* 4H-silicon carbide (space group P63mc, #186), Zn_{Si} (site 2 of 2), 1 in every 16 substituted: LDA (remark: doubtful) net spin magnetisation per cell 0.153 Bohr magnetons, maximum local spin moment 0.017 Bohr magnetons